First-principles data

| crystal | symmetry | case | functional | remark | ionization energy [eV] | experiment |
|---|---|---|---|---|---|---|
| K4PtNiH4(110) slab | #123 | 8.5 Å film | PBE | - | 2.31 | - |
| Hg2AsI(11-20) slab | #160 | 4.5 Å film | PBE+D3 | - | 5.47 | - |
| Li4NH(001) slab | #88 | 4.9 Å film | PBEsol | - | 2.58 | - |
| 2H-GaP(11-20) slab | - | 5.8 Å film | HSE06@PBE | - | 6.11 | GaP (F-43m): ionisation energy 5.83 eV (photothreshold) |
| ordered Mg0.4Cd0.2Hg0.4S(100) slab | #119 | 8.2 Å film | HSEsol | doubtful: the cells may differ in a second way, such as a distortion that only some of them made, so their differences needn't come from the stated change | 6.45 | - |
| CsCl-type CsBr(110) slab | #221 | 15.0 Å film | PBE | - | 5.19 | CsBr (Pm-3m): ionisation energy 7.29 eV (photoelectric threshold) |
| Ga2AlP3(11-20) slab | #156 | 3.9 Å film | PBE+D3 | - | 5.63 | - |
| zinc-blende AlAs | F-43m | (110) surface, 4.1 Å film | PBE+D3(BJ) | - | 5.57 | AlAs (F-43m): ionisation energy 6 eV |
| K3SbS4(001) slab | #217 | 19.2 Å film | PBEsol | - | 5.80 | - |
| Li2HCl(10-10) slab | #166 | 6.7 Å film | r2SCAN | - | 5.15 | - |
| Ga3P2As | Imm2 | (010) surface, 5.9 Å film | PBE | - | 5.13 | - |
| roquesite (CuInS2) | - | (110) facet, 3.9 Å film | PBE | - | 5.41 | CuInS2 (I-42d): ionisation energy 5.05 eV |
| PbSeO3 | P21/m | sheet, 1 layer | LDA | - | 6.25 | - |
| InAlS3 | #8 | free-standing 2D crystal, 2 layers | PBE+D3 | doubtful | 6.50 | - |
| ferruccite (NaBF4) | Cmcm | (001) surface, 6.9 Å film | PBE+D3(BJ) | - | 9.20 | - |
| MgSiN2 | - | (110) film, about 10 Å thick (on the ordered crystal's own axes) | HSE06@PBE | - | 6.25 | - |
| Na2CdSnTe4(100) slab | #121 | 12.3 Å film | LDA | - | 5.68 | - |
| GeAsSe | - | sheet | r2SCAN+rVV10 | - | 5.94 | - |
| Cd4SSeTe2 | R3m | (11-20) surface, 11.0 Å film | r2SCAN | - | 5.67 | - |
| ordered Ge0.5Si0.5O2(100) slab | #113 | 6.5 Å film | PBE | - | 8.45 | - |
| chalcopyrite CuGaSe2(110) slab | - | 5.9 Å film | LDA | - | 5.49 | - |
| In2GaAs2Sb(010) slab | #44 | 19.3 Å film | HSE06+D3(BJ) | - | 4.91 | - |
| NaCl-type TlBr(001) slab | - | 16.9 Å film | r2SCAN+SOC | - | 5.67 | - |
| InAlO3(100) slab | #12 | 6.3 Å film | PBE | - | 6.73 | - |